WTi3Si4 [Pmm2, no. 25], under uniaxial strain of -0.5% in the [001] direction | r2SCAN | lattice constant a: 3.014 Å | lattice constant b: 8.126 Å | lattice constant c: 4.811 Å | density: 6.199 g/cm³ | mean distance to the nearest neighbour: 2.615 Å | shortest distance from Si to its first shell of neighbours: 2.592 Å
ZrWMo2N4 [P2/m, no. 10], +1% biaxial strain parallel to (010) | PBEsol | lattice constant a: 5.025 Å | lattice constant b: 2.874 Å | lattice constant c: 5.800 Å | density: 10.37 g/cm³ | mean distance to the nearest neighbour: 2.179 Å | shortest distance from N to its first shell of neighbours: 2.145 Å
Gd3YNi4Sb4 [P-43m, no. 215], at 12 GPa | PBEsol | lattice constant a: 6.098 Å | density: 9.390 g/cm³ | mean distance to the nearest neighbour: 2.641 Å | mean distance from the Gd site to its 4 nearest neighbours: 2.641 Å
beta-indium monoselenide, +1.5% biaxial strain parallel to (0001) | PBE+D3(BJ) | lattice constant a: 4.088 Å | lattice constant c: 16.56 Å | density: 5.371 g/cm³ | mean distance to the nearest neighbour: 2.672 Å | shortest distance from Se to its first shell of neighbours: 2.672 Å | longest distance from Se to its first shell of neighbours: 2.672 Å; vs experiment: unstrained InSe (hexagonal, P63/mmc): density 5.55 g/cm³; unstrained InSe (β, P63/mmc): a = 4, c = 16.62 Å (exfoliated flakes, X-ray diffraction)